Computed values

Experiment gives LaAs (Fm-3m) a bulk modulus of 92 GPa.
Task: estimate the GGA-PBEsol result for rock-salt lanthanum monoarsenide (space group Fm3̄m).
Answer: bulk modulus 72 GPa

Q: What does SCAN give for YScAlN3 (space group Imm2) (at 4 GPa) (remark: doubtful)?
A: The mean electron mass is 0.32 electron masses.

Q: What does PBE+D4 give for Ba₂H₃NO₆ (space group P6̄2m) (remark: doubtful)?
A: The hole mass (harmonic mean over directions) is 1.494 m_e.

Q: What does GGA-PBEsol give for GeSi₃O₈ (space group Immm) (at 4 GPa)?
A: The lowest optical phonon at the zone centre (negative if imaginary) is 193.2 cm⁻¹.